Simulation summary

1. H-covered Si(100)-p(2×1) with all dimers doubly occupied (one H per dimer Si), surface Si atom (bonded to 3 Si, and to Si of the adsorbate; level with the adsorbate-free surface's top heavy atom) beside the adsorbed product of the step Si-H* + SiH3(NiPr2) → Si-SiH3* + HNiPr2, coverage 0.85 per nm²: HSE06 ΔSCF on r2SCAN+rVV10 geometries (remark: its lab check passed, but had no case like this; the product may have lower forms) silicon 2p3/2 ionisation energy referred to the adsorbate-free surface's vacuum level after calibration against a single measured line 104.01 eV, Si 2p3/2 chemical shift referenced to the substrate's own Si 2p3/2 line 0.10 eV
2. CH3CH(CH3)O adlayer on the N/Ti-terminated TiN(100) surface, 1.07 nm² cell: r2SCAN+rVV10//rev-vdW-DF2 (remark: not checked against measurements; lies above a mixture of thinner and denser layers in rev-vdW-DF2) average formation energy ΔE_form per adsorbed species at 1.9 adsorbates/nm², with gaseous CH4, H2O and H2 as references 0.80 eV, average formation energy ΔE_form per adsorbed species at 2.8 adsorbates/nm², with gaseous CH4, H2O and H2 as references 0.77 eV
3. polar Pca2₁ ZrO2 containing Sc on 6.25% of cation sites together with compensating O-site vacancies on 1.56% of O sites, (001) film at -1% biaxial strain, one quasi-random Zr30Sc2O63 cell: PBEsol (remark: not checked against measurements) computed E_gap (counting any defect levels) 3.40 eV
4. pristine Ru(0001), bis(cyclopentadienyl)ruthenium adsorbed on a full inhibitor layer of butanal (bound by butanal → C4H7O* + ½ H2; 3.8 per nm²), less one molecule per cell,, 1.57 nm² cell: r2SCAN+rVV10 closest approach of the molecule's H to any surface Ru atom 3.01 angstrom, h(Ru) of the precursor above the uppermost heavy atom of the unperturbed layer 1.2 angstrom, net QTAIM (Bader) charge of the adsorbed species 0.00 e
5. Mo(CH3NCH2)(N(CH3)2)3 adsorbed on Si-terminated Mo3Si(110): r2SCAN+rVV10//rev-vdW-DF2 (remark: the same calculation in rev-vdW-DF2 missed its lab check) E_form using solid Mo and CH4, NH3 and H2 gases as references 7.15 eV
6. gas-phase protonolysis TS for SiH3N(CH3)2 + HCl → SiH3Cl + HN(CH3)2, singlet path: ωB97X-D3(BJ) H···N separation in the nascent bond 1.13 angstrom, Mayer bond index for the forming H-N bond 0.64
7. one Ir atom on free-standing pristine monolayer 1H-WSe2, at the transition state for passing through: r2SCAN+rVV10 energy required to deform the sheet 6.31 eV
8. amorphous mixed oxide of indium, gallium and zinc in the atomic proportions 2:1:1, In atom (with a share of the trapped electrons; neighbours O at 2.16, 2.16, 2.24 and 2.48 Å; nearest metal In at 2.73 Å; 2.77 Å from the defect) at interstitial H (charge -1; as a hydroxyl; nearest metals In at 2.7 Å, In at 2.8 Å, In at 2.9 Å, Ga at 2.9 Å and Ga at 2.9 Å): HSE06 on r2SCAN geometries (remark: such values missed their lab check, which had only other elements; a learned potential made the glass; metals trap two of the electrons, and in HSE06 such forms are almost never as stable as charge +1; includes a lasting rearrangement of the glass) indium-115 quadrupolar coupling C_Q 541 MHz, EFG asymmetry parameter η 0.39
9. indium gallium oxide (amorphous, 1 In per 1 Ga), O atom (bonded to 1 In and 2 Ga; 3.91 Å from the defect) at interstitial H (charge -1; as a hydroxyl; nearest metals Ga at 2.4 Å, In at 2.6 Å, Ga at 2.9 Å, Ga at 3.0 Å and Ga at 3.1 Å): HSE06 on r2SCAN geometries (remark: such values missed their lab check; a learned potential made the glass; metals trap two of the electrons, and in HSE06 such forms are almost never as stable as charge +1; includes a lasting rearrangement of the glass) electric quadrupole coupling constant C_Q of the O-17 nucleus 5.74 MHz
10. formation of the YF2⁺/F⁻ ion pair in electron collisions with free YF3 molecules: PBE0-D3(BJ)//ωB97X-D3(BJ) (remark: not checked against measurements) thermochemical threshold at 0 K 9.78 eV
11. As in place of one Si atom 4.2 Å below the Ru/Si-terminated CsCl-type RuSi(110) surface: BEEF-vdW on rescaled rev-vdW-DF2 geometries (remark: the same calculation in rev-vdW-DF2 missed its lab check on pure metals) substitution energy E_sub with AsH3 gas minus 3/2 H2 as the As reservoir and solid Si as the Si reservoir 0.75 eV
12. Ta(NH2)Cl2/ε-TaN(10-11) (N-terminated surface): rev-vdW-DF2 sum of net atomic Bader charges over the adsorbate 0.10 e, change in work function due to adsorption of one adsorbate per 1.12 nm² 0.31 eV, highest harmonic vibrational frequency of the adsorbate 3448 cm^-1
13. amorphous mixed oxide of indium, gallium and zinc in the atomic proportions 1:1:2, Ga atom (bonded to 4 O; 3.11 Å from the defect) at an O vacancy (charge +2; the missing O was bonded to 1 In, 1 Ga and 2 Zn; nearest metals Zn at 1.8 Å, In at 2.3 Å, Zn at 2.5 Å, Zn at 3.0 Å and Ga at 3.1 Å): HSE06 on r2SCAN geometries (remark: such values missed their lab check; a learned potential made the glass; includes a lasting rearrangement of the glass; the sign means little, as η is near 1) ⁷¹Ga quadrupole coupling C_Q (eQV_zz/h) -20.8 MHz
14. isolated neutral La–Ta diatomic system, lowest electronic state found, positive if the Ta end is positive: scalar-relativistic r2SCAN dipole moment at a separation of 0.4 Å 0.62 D, dipole moment at a separation of 0.45 Å -0.85 D, dipole moment at a separation of 0.5 Å -1.40 D, dipole moment at a separation of 0.6 Å -2.54 D, dipole moment at a separation of 0.7 Å -4.50 D, dipole moment at a separation of 0.8 Å -6.41 D
15. amorphous In-Ga-Zn oxide (In:Ga:Zn = 3:1:2), Ga atom (bonded to 4 O; 3.91 Å from the defect) at an O vacancy holding one H (charge +1; as H on metal; the missing O was bonded to 3 In; nearest metals In at 2.0 Å, In at 2.0 Å, In at 2.2 Å, Ga at 3.5 Å and Zn at 3.7 Å): HSE06 on r2SCAN geometries (remark: such values missed their lab check; a learned potential made the glass) ⁷¹Ga quadrupole coupling C_Q (eQV_zz/h) -17.6 MHz
16. the gas-phase reaction CH3CHNCH3 → CH3CHN + CH3: a collision-limit estimate on CCSD(T)//PBE0-D3(BJ) with Lindemann falloff (remark: not checked against measurements) log10 of the upper-bound first-order rate constant (s⁻¹) at 300 °C under 100 Pa of N2 -9.2